{"formula": "trigonal C2P2Ti3V(11-20) slab", "sg": "P3m1", "case": "4.7 Å film", "xc": "HSE06", "calculated band gap [eV]": 0.00}
{"formula": "tetragonal As2BaMg2(100) slab", "sg": "I4/mmm", "case": "12.9 Å film", "xc": "HSE06", "calculated band gap [eV]": 0.94}